When an In atom (neighbours O at 2.13, 2.14, 2.18, 2.25, 2.30 and 2.64 Å; nearest metal Zn at 2.88 Å; 4.76 Å from the defect) at an O vacancy (charge +1; the missing O was bonded to 1 Ga and 2 Zn; nearest metals Zn at 1.8 Å, Ga at 1.9 Å, Zn at 2.3 Å, Zn at 3.5 Å and Zn at 3.6 Å) in non-crystalline In–Ga–Zn oxide with [In]:[Ga]:[Zn] = 1:1:4 is calculated with r2SCAN meta-GGA (remark: a learned potential made the glass; this form is never the stable one in HSE06), the s-orbital spin population in the atom's PAW sphere is 0.001 electrons, the p spin population ρ$_{p}$ inside the atom's PAW sphere is 0.000 electrons and the d-projected spin population within the atomic PAW sphere is 0.000 electrons.